Q: What does r2SCAN give for a Br dopant on a Se site (Br$_{\mathrm{Se}}$) in NbWSe$_{2}$Te$_{2}$ (P-6m2) (1 in 8) (remark: doubtful: it includes the strain energy of another functional's geometry)?
A: The substitution energy E$_{sub}$ is 1.08 eV.

Task: estimate the PBE result for a Cu dopant on a Ga site (Cu$_{\mathrm{Ga}}$) in V$_{6}$GaSi (Pm-3) (1 in 4) (remark: doubtful: it includes the strain energy of another functional's geometry).
Answer: substitution energy E$_{sub}$ 1.07 eV

Task: estimate the SevenNet-l3i5 (machine-learned potential) result for a Sb dopant on a Se site (Sb$_{\mathrm{Se}}$) in Pb$_{4}$S$_{3}$Se (Pmmm) (1 in 4).
Answer: substitution energy E$_{sub}$ 1.48 eV

Task: estimate the r2SCAN+D3(BJ) result for Hf substituting for Zr in ZrMoS4 (R3m) (1 in 4).
Answer: substitution energy E$_{sub}$ -0.10 eV

Task: estimate the r2SCAN result for a C dopant on a N site (C$_{\mathrm{N}}$) (next to 3 Al and 3 Sc) in ScAlN$_{2}$ (C2/m) (1 in 24).
Answer: substitution energy E$_{sub}$ 4.36 eV

Task: estimate the r2SCAN result for a Ga dopant on an Al site (Ga$_{\mathrm{Al}}$) in MoRu$_{2}$Al (Fm-3m) (1 in 8).
Answer: substitution energy E$_{sub}$ 0.75 eV

Task: estimate the PET-MAD-S 1.6 (machine-learned potential) result for Cu substituting for Cd in Cd3ZnS4 (P-43m) (1 in 12).
Answer: substitution energy E$_{sub}$ 1.50 eV

Q: What does PBEsol give for a Bi dopant on a Nb site (Bi$_{\mathrm{Nb}}$) in BaNbS$_{3}$ (P6$_{3}$/mmc) (1 in 6)?
A: The substitution energy E$_{sub}$ is 3.04 eV.

Task: estimate the vdW-DF result for a Ga dopant on a Sn site (Ga$_{\mathrm{Sn}}$) in ZrSnSe$_{4}$ (P-3m1) (1 in 4) (remark: doubtful: it includes the strain energy of another functional's geometry).
Answer: substitution energy E$_{sub}$ 0.47 eV

Q: What does SCAN give for a Sr dopant on a Ca site (Sr$_{\mathrm{Ca}}$) in CaIn$_{2}$ (P6$_{3}$/mmc) (1 in 12) (remark: doubtful: it includes the strain energy of another functional's geometry)?
A: The substitution energy E$_{sub}$ is -0.07 eV.

Task: estimate the r2SCAN result for an I dopant on a S site (I$_{\mathrm{S}}$) (site 2 of 2) in Cd$_{5}$S$_{2}$SeTe$_{2}$ (Cm) (1 in 6).
Answer: substitution energy E$_{sub}$ 1.02 eV

Task: estimate the PBEsol result for a Bi dopant on a Te site (Bi$_{\mathrm{Te}}$) (site 2 of 2) in Ba$_{2}$GeSe$_{2}$Te$_{2}$ (P2$_{1}$/m) (1 in 8).
Answer: substitution energy E$_{sub}$ 1.64 eV

Q: What does SCAN give for Sn substituting for Ti in β-TiBr3 (P63/mcm) (1 in 6) (remark: doubtful: it includes the strain energy of another functional's geometry)?
A: The substitution energy E$_{sub}$ is 2.62 eV.

Task: estimate the WC result for a Bi dopant on a Hg site (Bi$_{\mathrm{Hg}}$) (site 1 of 4) in Hg$_{4}$Se$_{3}$Te (P3m1) (1 in 16) (remark: doubtful: it includes the strain energy of another functional's geometry).
Answer: substitution energy E$_{sub}$ 1.11 eV

Q: What does PBEsol give for O substituting for N (site 6 of 8) in SiGe5N8 (Cc) (1 in 16)?
A: The substitution energy E$_{sub}$ is -0.35 eV.

Q: What does PBEsol give for Ga substituting for Hg in Pt3Hg (Pm-3m) (1 in 8)?
A: The substitution energy E$_{sub}$ is -1.75 eV.

Task: estimate the r2SCAN result for a Sn dopant on a Sb site (Sn$_{\mathrm{Sb}}$) in InAlSb$_{2}$ (P-4m2) (1 in 16).
Answer: substitution energy E$_{sub}$ 1.05 eV

Task: estimate the r2SCAN+SOC result for a Ga dopant on a Si site (Ga$_{\mathrm{Si}}$) in fluorite-type CoSi$_{2}$ (Fm-3m) (1 in 16).
Answer: substitution energy E$_{sub}$ 0.77 eV

Task: estimate the PW91 result for an I dopant on a Br site (I$_{\mathrm{Br}}$) in AgNaBr$_{2}$ (R-3m) (1 in 14) (remark: doubtful: it includes the strain energy of another functional's geometry).
Answer: substitution energy E$_{sub}$ 0.43 eV

Q: What does r2SCAN give for a Cd dopant on a Li site (Cd$_{\mathrm{Li}}$) (next to 4 Bi and 4 Li) in cubic Li$_{3}$Bi (1 in 24)?
A: The substitution energy E$_{sub}$ is 1.68 eV.

Task: estimate the LDA result for a Si dopant on a P site (Si$_{\mathrm{P}}$) in Ga$_{3}$NPAs (P3m1) (1 in 4).
Answer: substitution energy E$_{sub}$ 1.57 eV

Q: What does WC give for Te substituting for Sb in Li2AgSb (Cmcm) (1 in 8) (remark: doubtful: it includes the strain energy of another functional's geometry)?
A: The substitution energy E$_{sub}$ is -0.41 eV.

Q: What does PBE give for Bi substituting for Si in Pt2GeSi (P21/m) (1 in 8) (remark: doubtful: it includes the strain energy of another functional's geometry)?
A: The substitution energy E$_{sub}$ is 2.26 eV.

Task: estimate the PBEsol result for a Ge dopant on a Bi site (Ge$_{\mathrm{Bi}}$) (site 2 of 3) in PtBi$_{2}$ (P31m) (1 in 18).
Answer: substitution energy E$_{sub}$ 0.24 eV